Task: estimate the PBEsol + defect scattering theory result for off-center O on the Ti site in titanium disilicide in Fddd (a shortest, b intermediate, c longest) (remark: not checked against measurements).
Answer: orientationally averaged specific residual resistivity (dilute limit) 27.0 μΩ cm per at.%

Q: What does LAK + defect scattering theory give for a silicon interstitial in cobalt disilicide in Fm-3m (forcing a single Co atom off its regular site) (remark: not checked against measurements; less reliable, as a host atom has left its site)?
A: The specific residual resistivity (dilute limit) is 15.6 μΩ cm per at.%.

Task: estimate the RPBE + defect scattering theory result for aluminum at the niobium position in niobium disilicide in P6_222 (remark: not checked against measurements).
Answer: orientationally averaged specific residual resistivity (dilute limit) 60.9 μΩ cm per at.%

Q: What does PBEsol + defect scattering theory give for Rh on Mo's site in MoSi2 in I4/mmm (remark: not checked against measurements; only the initial slope, as a whole at.% may add far less; may not be converged with the cell's size)?
A: The orientationally averaged specific residual resistivity (dilute limit) is 105 μΩ cm per at.%.

Task: estimate the LAK + defect scattering theory result for a vacancy on the silicon sublattice in tungsten silicide in I4/mmm (remark: not checked against measurements; only the initial slope, as a whole at.% may add far less; may not be converged with the cell's size).
Answer: orientationally averaged specific residual resistivity (dilute limit) 155 μΩ cm per at.%

Task: estimate the LAK + defect scattering theory result for Pt on Al's site in NiAl in Pm-3m (remark: not checked against measurements).
Answer: specific residual resistivity (dilute limit) 6.17 μΩ cm per at.%

Task: estimate the RPBE + defect scattering theory result for a rhenium substitutional in elemental ruthenium in P6_3/mmc.
Answer: orientationally averaged specific residual resistivity (dilute limit) 0.681 μΩ cm per at.%

Q: What does r2SCAN + defect scattering theory give for Si on Ti's site in Al3Ti in I4/mmm (D022 structure) (remark: not checked against measurements)?
A: The orientationally averaged specific residual resistivity (dilute limit) is 30.7 μΩ cm per at.%, the dρ_0,a/dc (c → 0) is 28.6 μΩ cm per at.% and the specific residual resistivity along the c axis (dilute limit) is 35.0 μΩ cm per at.%.

Q: What does r2SCAN + defect scattering theory give for tungsten at the aluminum position in niobium trialuminide in I4/mmm (Al 2b site, D0_22 structure) (remark: not checked against measurements; only the initial slope, as a whole at.% may add far less; spin-orbit coupling would change it; it's magnetic in only some functionals)?
A: The orientationally averaged specific residual resistivity (dilute limit) is 232 μΩ cm per at.%, the dρ_0,a/dc (c → 0) is 298 μΩ cm per at.% and the specific residual resistivity along the c axis (dilute limit) is 101 μΩ cm per at.%.

Q: What does PBEsol + defect scattering theory give for interstitial Si in NiSi2 in Fm-3m (having pushed one Ni off its site) (remark: not checked against measurements; the real crystal may never be dilute in its defects; less reliable, as a host atom has left its site; another form may be the real one)?
A: The specific residual resistivity (dilute limit) is 23.8 μΩ cm per at.%.

Task: estimate the RPBE + defect scattering theory result for interstitial carbon in trinickel silicide in Pm-3m (remark: not checked against measurements; may not be converged with the cell's size).
Answer: specific residual resistivity (dilute limit) 42.0 μΩ cm per at.%

Q: What does PBEsol + defect scattering theory give for a vacancy on the silicon sublattice in zirconium disilicide in Cmcm (4c Si position, closest atom Si at 2.39 Å) (remark: not checked against measurements; may not be converged with the cell's size)?
A: The orientationally averaged specific residual resistivity (dilute limit) is 31.6 μΩ cm per at.%.